{"compound": "gas-phase reaction GaH2(OMe) → GaH + MeOH", "method": "ωB97M-V//PBE0-D3(BJ)", "remark": "not checked against measurements", "single-step barrier height in enthalpy at 298 K [kJ mol⁻¹]": 234.4, "single-step Gibbs free energy barrier at 298 K and 1 bar [kJ mol⁻¹]": 231, "single-step Gibbs free energy barrier at 500 K and 1 bar [kJ mol⁻¹]": 229, "single-step Gibbs free energy barrier at 700 K and 1 bar [kJ mol⁻¹]": 227}
{"compound": "gas-phase reaction Sb(SiMe3)3 + HF → Sb(SiMe3)2F + SiHMe3", "method": "r2SCAN-D4//PBE0-D3(BJ)", "remark": "not checked against measurements; the barrier from the reactants' complex may be much higher", "enthalpy of activation at 298 K (one step, relative to separated reactants) [kJ mol⁻¹]": 167.7}
{"compound": "AlCl2 + HCl abstraction channel of the gas-phase H + AlCl3 reaction", "method": "PW6B95-D3(BJ)//ωB97X-D3(BJ)", "remark": "the same calculation in ωB97M-V missed its lab check on activation energies", "H(TS) − H(separated reactants) at 298 K on the doublet (S = 1/2) surface [kJ mol⁻¹]": 50.1}
{"compound": "gas-phase reaction Al(CH3)I2 → AlI + CH3I", "method": "RPBE//PBE0-D3(BJ)", "remark": "the same calculation in ωB97M-V missed its lab check on main-group barriers", "activation enthalpy of an individual reaction step at 298 K [kJ mol⁻¹]": 334.9}
{"compound": "vapor-phase conversion of InCl3 and CH3 into InCl2 and CH3Cl by an abstraction mechanism", "method": "CCSD(T)//ωB97X-D3(BJ)", "remark": "the same calculation in ωB97M-V missed its lab check on activation energies; its basis overbinds saddles with such heavy atoms, so the barrier is probably too low", "H(TS) − H(separated reactants) at 298 K on the doublet (S = 1/2) surface [kJ mol⁻¹]": 62.5}
{"compound": "gas-phase reaction Hf(CH3O)(MeCp)2(CH3) + Si(OH)(NH2)3 → Hf(OSi(NH2)3)(CH3O)(MeCp)2 + CH4", "system": "second reactant: a molecular model of a silanol on nitride; surface modeled: silicon nitride", "method": "r2SCAN-D4//ωB97X-D3(BJ)", "remark": "not checked against measurements", "ΔH‡(298 K) relative to separated reactants on the singlet surface [kJ mol⁻¹]": 14.7}
{"compound": "gas-phase reaction MoO2Br2 + cyclo[OSiH2OSiH2OSiH2OSiH2] → MoO2(OSiH2OSiH2OSiH2OSiH2Br)Br", "system": "second reactant: a molecular model of a siloxane ring of four Si; surface modeled: silica", "method": "ωB97M-V//ωB97X-D3(BJ)", "remark": "not checked against measurements", "ΔH‡(298 K) relative to separated reactants on the singlet surface [kJ mol⁻¹]": 85.4}
{"compound": "the gas-phase protolysis MoO2Br2 + HN(CH3)2 → MoO2(N(CH3)2)Br + HBr", "method": "CCSD(T)//ωB97X-D3(BJ)", "remark": "the same calculation in ωB97M-V missed its lab check on activation energies; its basis overbinds saddles with such heavy atoms, so the barrier is probably too low", "ΔH‡(298 K) relative to separated reactants on the singlet surface [kJ mol⁻¹]": 34.8}
{"compound": "gas-phase reaction Hf(CH3O)(MeCp)2(CH3) + SiH3OH → Hf(OSiH3)(CH3O)(MeCp)(CH3) + MeCpH", "system": "second reactant: a molecular model of a lone silanol, in its smallest model; surface modeled: silica; MeCpH: 1-methylcyclopentadiene", "method": "PW6B95-D3(BJ)//ωB97X-D3(BJ)", "remark": "not checked against measurements", "ΔH‡(298 K) relative to separated reactants on the singlet surface [kJ mol⁻¹]": 58.5}
{"compound": "VCl3 + HCl abstraction channel of the gas-phase H + VCl4 reaction", "method": "PW6B95-D3(BJ)//ωB97X-D3(BJ)", "remark": "the same calculation in ωB97M-V missed its lab check on activation energies", "activation enthalpy at 298 K relative to the separated reactants on the triplet surface [kJ mol⁻¹]": 3.6}
{"compound": "gas-phase reaction of Co(CH2CHCH2)(CO)2 with SiH2Cl2 giving the oxidative-addition product Co(CH2CHCH2)(SiH2Cl)Cl(CO)2", "method": "PBE0-D3(BJ)//ωB97X-D3(BJ)", "remark": "the same calculation in ωB97M-V missed its lab check on activation energies", "ΔH‡(298 K) relative to separated reactants on the singlet surface [kJ mol⁻¹]": 47.7}
{"compound": "gas-phase reaction Ga(iPr)3 + HF → Ga(iPr)2F + C3H8", "method": "ωB97M(2)//PBE0-D3(BJ)", "remark": "not checked against measurements; the barrier from the reactants' complex may be much higher", "enthalpy of activation at 298 K (one step, relative to separated reactants) [kJ mol⁻¹]": 12.5}
{"compound": "gas-phase reaction SeH(SH) → Se + H2S", "method": "ωB97M-V//PBE0-D3(BJ)", "remark": "not checked against measurements; the saddle lies below the separated products; the products need a change of spin", "single-step barrier height in enthalpy at 298 K [kJ mol⁻¹]": 161.7, "single-step Gibbs free energy barrier at 298 K and 1 bar [kJ mol⁻¹]": 163, "single-step Gibbs free energy barrier at 500 K and 1 bar [kJ mol⁻¹]": 163, "single-step Gibbs free energy barrier at 700 K and 1 bar [kJ mol⁻¹]": 165}
{"compound": "gas-phase reaction Al(OMe)3 + H2O → Al(OH)(OMe)2 + MeOH", "method": "PBE0-D3(BJ)", "remark": "not checked against measurements; the saddle lies below the separated products; the reactants first form a complex; the barrier from the reactants' complex may be much higher", "enthalpy of activation at 298 K (one step, relative to separated reactants) [kJ mol⁻¹]": -65.6, "activation entropy at 298 K and 1 bar for a single step, relative to separated reactants [J/(mol K)]": -143}
{"compound": "gas-phase reaction ZnMe(StBu) → ZnMe(SH) + Me2C=CH2", "method": "CCSD(T)//PBE0-D3(BJ)", "remark": "not checked against measurements", "single-step barrier height in enthalpy at 298 K [kJ mol⁻¹]": 243.4}
{"compound": "gas-phase reaction of W(CO)5 with NH3 giving the oxidative-addition product WH(NH2)(CO)5", "method": "r2SCAN-D4//ωB97X-D3(BJ)", "remark": "the same calculation in ωB97M-V missed its lab check on activation energies", "ΔH‡(298 K) relative to separated reactants on the singlet surface [kJ mol⁻¹]": 76.6}
{"compound": "the gas-phase reaction TeH(OMe) → Te + MeOH", "method": "ωB97M(2)//PBE0-D3(BJ)", "remark": "not checked against measurements; the products need a change of spin", "single-step barrier height in enthalpy at 298 K [kJ mol⁻¹]": 158.6}
{"compound": "gas-phase reaction Hf(CH3O)(MeCp)2(CH3) + cyclo[NHSiH2NHSiH2] → Hf(NHSiH2NHSiH2CH3)(CH3O)(MeCp)2", "system": "second reactant: a molecular model of a silazane ring of two Si; surface modeled: silicon nitride", "method": "PW6B95-D3(BJ)//ωB97X-D3(BJ)", "remark": "not checked against measurements; a structure keeps a stray imaginary mode", "ΔH‡(298 K) relative to separated reactants on the singlet surface [kJ mol⁻¹]": 48.1}
{"compound": "addition channel of the gas-phase MoOCl3 + HCl reaction leading to Mo(OH)Cl4", "method": "PBE0-D3(BJ)//ωB97X-D3(BJ)", "remark": "not checked against measurements", "H(TS) − H(separated reactants) at 298 K on the doublet (S = 1/2) surface [kJ mol⁻¹]": 37.5}
{"compound": "gas-phase reaction GeCl3(NHtBu) → GeCl3(NH2) + Me2C=CH2", "method": "ωB97M-V//PBE0-D3(BJ)", "remark": "not checked against measurements", "single-step barrier height in enthalpy at 298 K [kJ mol⁻¹]": 266.5, "single-step Gibbs free energy barrier at 298 K and 1 bar [kJ mol⁻¹]": 262, "single-step Gibbs free energy barrier at 500 K and 1 bar [kJ mol⁻¹]": 259, "single-step Gibbs free energy barrier at 700 K and 1 bar [kJ mol⁻¹]": 256}
{"compound": "gas-phase reaction Si(CH3)3(OCH3) + SiH(OSiH3)3 → Si(CH3)3(Si(OSiH3)3) + CH3OH", "system": "second reactant: a molecular model of a hydride; surface modeled: silica", "method": "PBE0-D3(BJ)//ωB97X-D3(BJ)", "remark": "not checked against measurements", "ΔH‡(298 K) relative to separated reactants on the singlet surface [kJ mol⁻¹]": 250.4}
{"compound": "the gas-phase reaction MoCp2 + HOSiH2OSiH2OH → MoH(OSiH2OSiH2OH)Cp2", "system": "second reactant: a molecular model of a pair of neighbouring silanols; surface modeled: silica", "method": "PBE0-D3(BJ)//ωB97X-D3(BJ)", "remark": "not checked against measurements; a proton relay through the neighboring OH wasn't searched, and can be far lower", "ΔH‡(298 K) relative to separated reactants on the singlet surface [kJ mol⁻¹]": 0.1}
{"compound": "SiH3CH3 + SiH2 → CH3SiH2SiH3 (insertion, gas phase)", "method": "PW6B95-D3(BJ)//ωB97X-D3(BJ)", "remark": "the same calculation in ωB97M-V missed its lab check on activation energies", "ΔH‡(298 K) relative to separated reactants on the singlet surface [kJ mol⁻¹]": -68.8}
{"compound": "gas-phase reaction AlH3 + HF → AlH2F + H2", "method": "CCSD(T)//PBE0-D3(BJ)", "remark": "not checked against measurements; the reactants first form a complex; the barrier from the reactants' complex may be much higher", "enthalpy of activation at 298 K (one step, relative to separated reactants) [kJ mol⁻¹]": -30.3}